Simulation summary

[DFT-PBEsol] grain-boundary diffusion of Si in the bcc W Σ13 (510)[001] symmetric tilt boundary (remark: the same calculation in r2SCAN missed its lab check; may depend on the cell's width): activation energy Q for diffusion parallel to [1-50], incl. any defect formation = 5.19 eV, change in diffusion activation energy from bulk to boundary (direction of lowest activation energy) = -1.49 eV, activation enthalpy of s·δ·Dgb relative to volume diffusion, lowest-energy direction = -3.28 eV
[r2SCAN+rVV10//rev-vdW-DF2] the reaction MoOCl4* → MoCl4* + O* on Mo(110) precovered with 7.1 CH3 per nm², 1.12 nm² cell (remark: the same calculation in rev-vdW-DF2 missed its lab check on clean surfaces' barriers; the barrier may be too high, as the path starts above the reactants' lowest state; the layer rearranges into a higher form than its reference, and a lower one may exist; any barrier to entering the layer is left out): TS energy vs. gas-phase reactant = -2.84 eV
[DFT-PBEsol] Si (001) (2×1 phase, H-capped elsewhere), band of the twist of BH2 bonded to two Si (one mode per cell) at the reacting site after the step BH3(g) → BH2* + H* (at neighbouring atoms of two dimers in one row (bare Si and bare Si)), simulation cell of 2.4 nm² (remark: not checked against measurements; the product may have lower forms; rough, from few k-points): infrared intensity per cell, sum of the two in-plane polarizations = 68 km/mol
[harmonic transition-state theory on optB88-vdW//rev-vdW-DF2] bond-breaking step that turns adsorbed SiF3N(CH3)2 into adsorbed SiF2N(CH3)2 plus fluorine adatom on Co/Si-terminated CoSi2(110) (remark: the same calculation in rev-vdW-DF2 missed its lab check on barriers; the saddle is mainly another motion than the bond's breaking): log10(k1/s⁻¹), forward step, T = 200 °C = 5.4, log10(k1/s⁻¹), forward step, T = 300 °C = 6.5, log10(k1/s⁻¹), forward step, T = 400 °C = 7.3, log10 of the reverse rate constant in s⁻¹ at 300 °C, per site at unit coverages = 2.5, log10 of the reaction probability per gas-surface collision at 300 °C = -5.9
[LAK ΔSCF on r2SCAN geometries] a-InGaZnO (In:Ga:Zn = 3:2:1), In atom (with a share of the trapped electrons; neighbours O at 2.09, 2.10, 2.22 and 2.22 Å; nearest metal Ga at 2.70 Å; 3.15 Å from the defect) at interstitial H (charge -1; as a hydroxyl; nearest metals Ga at 2.3 Å, In at 2.3 Å, In at 2.6 Å, In at 2.9 Å and Ga at 2.9 Å) (remark: not checked against measurements; a learned potential made the glass; it may ionize in a larger cell; metals trap two of the electrons, and in HSE06 such forms are almost never as stable as charge +1; without the cell's charged background, about 0.2 eV higher per unit of positive charge): XPS chemical shift ΔEb of the In 3d level relative to its mean in the defect-free film = -0.76 eV
[DFT-r2SCAN] amorphous In-Ga-Zn oxide (In:Ga:Zn = 2:3:1), In atom (bonded to 5 O; to 6 O without the defect; 2.15 Å from the defect) at an O vacancy (charge +2; the missing O was bonded to 4 In; nearest metals In at 2.2 Å, In at 2.4 Å, In at 2.6 Å, Ga at 2.7 Å and In at 2.8 Å) (remark: not checked against measurements; a learned potential made the glass; without the cell's charged background, about 0.2 eV higher per unit of positive charge; with the core hole its sign may differ): ΔEB(In 1s, initial state) with respect to the pristine-film In average = 0.32 eV, initial-state In 1s core-level shift (CLS) from the same atom's binding energy in the pristine structure = 0.32 eV
[r2SCAN+rVV10] NH2/NH-terminated β-Si3N4(0001) (6.0 NH2 nm⁻², 6.0 NH nm⁻²), band of the Si-N stretch of NH2 bonded to Hf and Si (3 modes per cell) at the reacting site after the step N-H* + HfI4 → N-HfI3* + HI, simulation cell of 1.5 nm² (remark: such values missed their lab check in r2SCAN+rVV10; the product may have lower forms): harmonic frequency ω of the band's lowest-frequency mode = 771 cm^-1, highest harmonic frequency in the band = 831 cm^-1, vibrational wavenumber (harmonic, probing field normal to the surface) = 826 cm^-1, infrared absorption wavenumber (harmonic approx., in-plane field) = 812 cm^-1
[DFT-r2SCAN] a-InGaZnO (In:Ga:Zn = 4:1:1), Ga atom (bonded to 4 O; 2.85 Å from the defect) at interstitial H (charge +1; as a hydroxyl; nearest metals Zn at 2.4 Å, Zn at 2.5 Å, In at 2.6 Å, Ga at 2.6 Å and Ga at 2.8 Å) (remark: such values missed their lab check; a learned potential made the glass; the sign means little, as η is near 1): ⁷¹Ga NMR quadrupolar coupling parameter C_Q = 11.3 MHz, η (EFG) = 0.93
[harmonic transition-state theory on r2SCAN+rVV10//rev-vdW-DF2] H loss from SiH4* to give SiH3* and H* on the Si-terminated (112) facet of tetragonal-phase MoSi2 already carrying 6.5 Br adatoms per nm², A = 1.24 nm² (remark: the same calculation in rev-vdW-DF2 missed its lab check on clean surfaces' barriers; the surface itself rearranges; the layer rearranges into a higher form than its reference, and a lower one may exist; the layer has a lower arrangement that the search missed): log10 of the reverse rate constant in s⁻¹ at 300 °C, per site at unit coverages = 6.9
[CCSD(T)//ωB97X-D3(BJ)] gas-phase dissociative electron attachment e⁻ + Mg(OEt)2 → Mg(OEt) + OEt⁻ (remark: not checked against measurements): 0 K thermochemical threshold energy = 2.50 eV
[DFT-HSE06] MgAl2O4 spinel (Fd-3m, No. 227), substitutional niobium impurity at the magnesium site, chemical potentials referenced to the elemental phases (remark: a hybrid suits this metal reservoir poorly; not checked against measurements): formation energy at the VBM for charge state -2 = 20.12 eV
[PBE0-D3(BJ)/SMD//B3LYP-D4] H3PO4-mediated Si–O bond scission in the SiO2 model cluster Si(OH)2F-OSiH3 in water, plus 6 explicit H2O, etchant conc. 1 M, proceeding associatively on a path other than the lowest found (remark: this method missed its lab check): overall free-energy barrier ΔG‡ (25 °C, largest climb from the reactants or any earlier minimum) = 64.9 kJ/mol
[ωB97M-V/C-PCM//B3LYP-D4 with no outer waters] aqueous-phase conversion of [Ir(H2O)6]³⁺ to [Ir(C2O4)(H2O)4]⁺ by uptake of C2O4²⁻ and loss of 2 H2O, ligand, in any protonation state: oxalate (remark: the same calculation in ωB97M-V/SMD missed its lab check): common logarithm of the equilibrium binding constant at 25 °C = 40.4
[r2SCAN with a full core hole] amorphous In-Ga-O with In:Ga = 2:1, O atom (neighbours Ga at 1.88 Å (which has 5 O), Ga at 2.04 Å (5 O), In at 2.15 Å (6 O); 2.49 Å from the defect) at an O vacancy (charge 0; the missing O was bonded to 1 In and 2 Ga; nearest metals Ga at 2.0 Å, In at 2.1 Å, Ga at 2.3 Å, In at 2.4 Å and In at 3.2 Å), 1 eV broadening, energies calibrated against the measured ZnO peak (remark: such values missed their lab check; a learned potential made the glass): X-ray absorption onset E_onset at the O K edge (0.25 Mb criterion) = 531.64 eV, centroid energy of the O K-edge absorption spectrum between 528 and 548 eV = 538.72 eV, position of the 1st of 3 absorption peaks at the O K edge = 533.4 eV, hν at the 2nd of 3 O K-edge absorption maxima = 539.0 eV, energy of the 3rd of 3 absorption maxima at the oxygen K edge = 540.8 eV
[RPBE//rev-vdW-DF2] elementary step Ti(cyclo[CCHCHCHCHCH])* → Ti* + cyclo[CCHCHCHCHCH]* over Ti5Si3(0001) with mixed Si/Ti termination (remark: the program warned about an electronic state; no saddle, and the path may rise further): top of the proposed energy profile, referenced to the adsorbed reactant = 0.69 eV
[DFT-HSE06] β-Ga2O3 (C2/m), Zn on Ga's site next to a vacancy of O, in its lowest form at each charge (remark: not checked against measurements): Ω_rel for q = +1 with EF at the valence-band maximum = 4.3 Å3, relaxation volume (charge state +1, electron reservoir at the CBM) = 11.8 Å3, formation energy shift per percent of tensile biaxial (001) strain, q = +1, at EF = EV = -58 meV/%, strain coefficient of the formation energy for uniaxial stress along [100], tension positive, charge state q = +1, EF = VBM = 28 meV/%
[DFT-PBEsol] polar orthorhombic (Pca21) Hf0.5Zr0.5O2 with uncompensated vacancies on 3.12% of the O sites, clamped to the polar phase's (111) plane at +2% biaxial strain, in its own lowest orientation, one quasi-random Hf16Zr16O62 cell (remark: not checked against measurements): min(apc, bpc, cpc) = 5.068 angstrom, intermediate edge length of the pseudocubic cell = 5.081 angstrom, longest edge of the pseudocubic cell = 5.286 angstrom
[ωB97M-V/SMD//B3LYP-D4] intermediate for Al-N bond breaking in aqueous HF etching of AlN (cluster model AlCl2(H2O)-NHAl(OH)2(H2O)), 3 further explicit waters, etchant at 1 mol/L, a path on which the metal first binds the new group; at this point: with the bond whole and a new group other than water on the metal: Wiberg bond order (WBO) of the aluminum–nitrogen bond to the leaving group = 0.43, IAO-derived charge of the aluminum center = 1.24 e, IAO atomic charge on the departing N atom = -1.03 e, Wiberg bond order (WBO) of the new aluminum–fluorine bond = 0.43
[r2SCAN ΔSCF on r2SCAN+rVV10 geometries] clean (111) surface of copper, F atom (bonded to Sn, and to 2 Cu of the surface) of intact adsorbed SnF4, 1.14 nm⁻² coverage (remark: not checked against measurements; partly dissociated, with a bond stretched by over 18%): F 1s BE shift (after adding the work function of the surface without adsorbates, reference: F attached to Sn in SnF4 vapor) = -4.43 eV, F 1s BE shift, initial-state part (adsorbate-free surface WF added, reference: F bonded to Sn in gas-phase SnF4) = -0.99 eV, F 1s BE shift due to final-state effects, referenced to F bound to Sn in SnF4 vapor (WF of the adsorbate-free surface added to the BE) = -3.44 eV
[DFT-HSE06] anatase TiO2, aluminum–fluorine defect pair (Al_Ti–F_O), charge +1, spin 1/2, about C1 symmetry, nucleus: O with 1 Al at 1.94 Å and 2 Ti at 2.07 to 2.28 Å, with the most spin (remark: a lower, rearranged state exists): a_iso(¹⁷O) = -50.8 MHz, A_dip(¹⁷O) (A∥ = A_iso + 2A_dip) = -131 MHz, ¹⁷O CQ = -14.6 MHz, quadrupole asymmetry parameter = 0.22, spin density integrated over the atom's Voronoi cell = 0.892 electrons, s contribution to the site's PAW-sphere spin magnetisation = 0.013 electrons
[DFT-r2SCAN] Ni substituting for Al at the coincidence interface of Al-terminated θ-CuAl2(001) with O-terminated α-quartz SiO2(0001), one solute atom per 1.08 nm², matched at 3:5 surface cells, rotated by 15°, SiO2 strained by 3.5% and -0.4% (remark: not checked against measurements; an idealized interface, with no sites tried inside the SiO2; the partner has distorted; may depend strongly on the coverage; the solute relaxes over 1 Å off that site): solute binding energy at the most stable site relative to a substitutional site in bulk CuAl2, negative if bound = -0.98 eV
[DFT (LDA)] bilayer of α-In2Se3-type Ga2Te3 (fourfold side down) sliding from AbBcA BcCaB to AbBcA CaAbC stacking, stacking listed bottom to top, anions in uppercase (remark: not checked against measurements; a layer's own planes slip at some shifts, so it may keep its form only by symmetry): a (constrained to the monolayer lattice constant aML) = 4.038 angstrom
[DD-RSH-CAM] LiNbO3-type LiTaO3, substitutional beryllium impurity at the lithium site (remark: this method missed its lab check on levels): ZPL (h⁺ capture at q = 0) = 5.96 eV, Franck–Condon relaxation energy on hole trapping by the 0 charge state = 0.81 eV, average phonon energy ⟨ħω⟩ for hole trapping at a defect of charge 0 = 93 meV, lower bound on the Huang–Rhys factor S for hole capture in charge state 0 = 8.7, classical nonradiative hole-trapping barrier (defect charge 0 before capture) = 8.13 eV, luminescence band maximum for radiative capture of a hole by the defect with charge 0 = 5.15 eV
[r2SCAN on r2SCAN+rVV10 geometries] bare zinc-blende ZnS(110), surface S atom (bonded to 3 O of the adsorbate; 1.1 Å above the adsorbate-free surface's top heavy atom) beside reacted O3 (split into 3 × O (on S and Zn)), 0.82 nm⁻² coverage (remark: other products may be lower): Q_Bader of S (ground state) = 2.47 e, Bader atomic charge q(S) in the core-hole final state, hole charge counted = 1.97 e
[DFT-r2SCAN] Cu3Au (Pm-3m), (111) surface, L12 structure, 17.2 Å slab, relaxed in the 1×1 cell, cut between atomic planes 2.16 Å apart, with Cu and Au outermost on both sides, for the Cu atom 2.21 Å below the outermost atom: vertical shift from the bulk lattice site (positive towards the vacuum) = 0.00 angstrom, lateral displacement relative to the bulk-terminated position = 0.00 angstrom, net Bader charge = 0.21 e, closest Cu–Cu separation = 2.583 angstrom
[DFT-HSE06] Ge4Se3S (P-1, No. 2), substitutional erbium impurity at the germanium site, ordered alloy, Wyckoff position 2i with 1 S and 2 Se neighbors at an average distance of 2.53 Å: nearest-neighbor Er-S distance (charge state +1) = 2.73 angstrom, off-centre displacement of the Er atom at charge +1 = 0.45 angstrom
[ωB97X-D3(BJ)] gaseous Zr(OMe)4(PH3)⁺, doublet, in loosely held pieces, cation of: tetramethoxo(phosphine)zirconium: shortest Zr–O distance = 1.894 angstrom, d(Zr–P) = 4.716 angstrom
[PBEsol on r2SCAN+rVV10 geometries] a shorted capacitor of wurtzite Al0.67Sc0.33N (0001) between Ti-ended TiN(111) electrodes, 8 cation planes thick, ordered alloy with zigzag chains of the rarer cation, rock-salt TiN strained to fit the film, single domain, with 1/3 O added for each outermost cation at its top interface (remark: not checked against measurements; the electrode is strained by up to 5.6%; an interface reacted; sensitive to spin; carriers spilled into the film in r2SCAN+rVV10, so barriers and fields reflect a pinned band edge, not the interface; such voltages were far off in lab checks, mostly with the wrong sign): Vbi at D = 0 (top electron barrier minus bottom) = -0.47 V
[ωB97X-D3(BJ)] gas-phase reaction RhF6 + H2O2 → Rh(OOH)F5 + HF (remark: spin-contaminated; a ground state's spin is unsure; a species has a lower, rearranged form): d(Rh–O) of the new bond in the first product = 2.10 angstrom, Rh-O Mayer BO (bond formed, product 1) = 0.42, Hirshfeld atomic charge of rhodium in product 1 = 0.87 e
[RPBE//r2SCAN+rVV10] initially bare Nb(110), after adsorbing 4.3 O per nm², reaction 1/2 O2(g) → O(surface), 0.92 nm² cell (remark: r2SCAN+rVV10 missed its lab check): mean reaction energy between zero coverage and this coverage = -4.51 eV, average ΔE of reaction over the coverage range from 3.3 per nm² to the present coverage = -4.47 eV
[DFT-r2SCAN] wurtzite GaN (P63mc, No. 186), boron–indium defect pair (B_Ga–In_Ga), q = 0: Q_N (Bader, single atom at r = 1.1 Å from the defect centre) = -1.73 e, mean Bader charge on 2 N atoms at 2.3 Å from the defect centre = -1.71 e, mean Bader charge on 2 N atoms at 2.7 Å from the defect centre = -1.60 e, Q_Ga (Bader, single atom at r = 2.7 Å from the defect centre) = 1.60 e, Q_N (Bader, single atom at r = 3.1 Å from the defect centre) = -1.73 e, Q_Ga (Bader, single atom at r = 3.5 Å from the defect centre) = 1.60 e
[DFT-r2SCAN] bulk ZnO (P63mc) in which arsenic occupies 6.25% of the zinc positions (impurity density 2.6×10²¹ cm⁻³), dopants neutral and periodically arranged, cell fixed at undoped r2SCAN, Wyckoff site symmetry m, no SOC (remark: not checked against measurements): EV(doped) − EV(undoped) with the host cores aligned = -0.021 eV, spectral weight retained by the valence band edge = 66 %, atom-projected weight of As at the valence band edge EV = 0.1 %, CBM shift upon doping, with host-core alignment = 0.484 eV, unfolded spectral weight of the conduction band minimum = 76 %, As character of the CBM = 7.9 %